First-principles data

TiNb6Rh2 intermetallic (space group C2/m) by r2SCAN meta-GGA → average Bader charge of Ti 1.24 e, average Bader charge of Nb 0.30 e, average Bader charge of Rh -1.53 e